Simulation summary

Within r²SCAN, from the optical spectrum, Hf6NiSi2 [P-62m] is found to have a plasma frequency of the conduction electrons of 3.64 eV.

Within PBEsol, from the optical spectrum, Li2PtSn [F-43m] (wavelength: 633, thickness: 10) is found to have a plasma frequency of the conduction electrons of 7.23 eV.

Mo4NbTi [P4/mmm, tetragonal] (wavelength: 633, thickness: 10) was studied in PBEsol, from the optical spectrum, where its plasma frequency of the conduction electrons equals 6.74 eV.

Within PBEsol, from the optical spectrum, S2ThY [R-3m, rhombohedral] (wavelength: 633, thickness: 10) is found to have a plasma frequency of the conduction electrons of 5.96 eV.